Calculated properties

We ran HSE06 hybrid DFT on tricobalt nitride in P6₃22 and found that its net magnetization is 1.00 μ_B/atom.

We ran DFT (PBEsol) on EuTe in Fm-3m and found that its net magnetization is 3.48 μ_B/atom.